Computed values

perovskite SrHfS3 (Pnma) was studied in r²SCAN, where its energy above the ground-state hull equals 7 meV/atom, its cohesive energy of the solid equals 5.49 eV atom⁻¹, its mass per unit volume equals 5.17 g/cm³ and its formation energy per atom including spin-orbit coupling equals -2.089 eV atom⁻¹.

Within r²SCAN, a dilute As solute in rock salt tantalum carbide (remark: it replaces C; with a chemical potential of -0.36 eV for the replaced atom) is found to have an enthalpy of solution from the pure element of 3.37 eV.